First-principles data

Within r2SCAN meta-GGA, LaRuSi (P4/nmm, No. 129) is found to have an interband ε2 (3 eV) of 14 and an interband ε2 (5 eV) of 9.6.
Au3Zn2Ga2 (C2/m, No. 12) was studied in r2SCAN meta-GGA, where its states at Fermi level with spin-orbit coupling equals 0.30 per eV per atom.
Within r2SCAN+rVV10, FrCeSe2 (R-3m, No. 166) is found to have an electrons per atom (filled shells, Ce 5d) of 1.7, an electrons per atom (filled shells, Ce 4f) of 1.2, a band centre from the valence band top (filled shells, Ce 4f) of -0.23 eV, an electrons per atom (filled shells, Se 4p) of 4.8 and a band centre from the valence band top (filled shells, Se 4p) of -2.55 eV.
Within r2SCAN meta-GGA, CaPtP (P213, No. 198) is found to have a nearest neighbours (Pt–P) of 2.30 Å and a nearest neighbours (Ca–P) of 2.93 Å.
PdBi2 (Fm-3m, No. 225) was studied in r2SCAN+rVV10, where its states at the Fermi level equals 0.34 per eV per atom.
Ti3Ge (Pm-3m, No. 221) was studied in r2SCAN meta-GGA, where its electrons per atom (filled shells, Ti 3d) equals 3.0, its band centre from the Fermi level (filled shells, Ti 3d) equals -1.42 eV, its electrons per atom (filled shells, Ge 4s) equals 1.4, its band centre from the Fermi level (filled shells, Ge 4s) equals -9.43 eV, its electrons per atom (filled shells, Ge 4p) equals 3.4 and its band centre from the Fermi level (filled shells, Ge 4p) equals -3.41 eV.
Ba2AuTeSe5 (Cmc21) was studied in r2SCAN+rVV10, where its states at the Fermi level per eV per atom of its element (Ba 5d) equals 0.034, its states at the Fermi level per eV per atom of its element (Au 5d) equals 0.37, its states at the Fermi level per eV per atom of its element (Te 5s) equals 0.002, its states at the Fermi level per eV per atom of its element (Te 5p) equals 0.009 and its states at the Fermi level per eV per atom of its element (Se 4p) equals 0.25.
Within r2SCAN meta-GGA, PdSnTe (Pca21) is found to have a states at Fermi level with spin-orbit coupling of 0.16 per eV per atom.
Within r2SCAN meta-GGA, Ca2NiPdN (P4/mmm) is found to have an elastic constant (C11) of 141 GPa, an elastic constant (C12) of 36.1 GPa, an elastic constant (C13) of 44.2 GPa, an elastic constant (C33) of 295 GPa, an elastic constant (C44) of 30.8 GPa and an elastic constant (C66) of 39.1 GPa.
La2SbAs (R-3m) was studied in r2SCAN+rVV10, where its energy of formation equals -1.66 eV/atom.
Within r2SCAN meta-GGA, NaAl(SO4)2 (C2/m, No. 12) is found to have a nearest neighbours (S–O) of 1.44 Å, a nearest neighbours (Al–O) of 1.84 Å and a nearest neighbours (Na–O) of 2.43 Å.
Within r2SCAN+U, Mg2CoWO6 (P21/c, No. 14) is found to have a field gradient Vzz (Mg) of -1.81 ×10²¹ V/m², a field gradient's asymmetry (Mg) of 0.48, a quadrupole coupling size (Mg) of 8.72 MHz, a highest NQR line (Mg) of 2.51 MHz, a field gradient Vzz (Co) of 8.75 ×10²¹ V/m² and a field gradient's asymmetry (Co) of 0.74.
Within r2SCAN meta-GGA, InHfRuO6 (P42nm, No. 102) is found to have a sizes of spin moments (with spin-orbit coupling, Ru) of 1.59 μB.
Within r2SCAN+rVV10, C22H26CdN8O6 (P-1, No. 2) is found to have an electrons per atom (filled shells, N 2p) of 3.3, a band centre from the valence band top (filled shells, N 2p) of -5.51 eV, an electrons per atom (filled shells, H 1s) of 0.7 and a band centre from the valence band top (filled shells, H 1s) of -5.59 eV.
Within r2SCAN meta-GGA, Ir2Al9 (P21/c, No. 14) is found to have a nearest neighbours (Ir–Al) of 2.46 Å.
CsTaWO6 (Imma, No. 74) was studied in r2SCAN meta-GGA, where its volume equals 15.6 Å³/atom.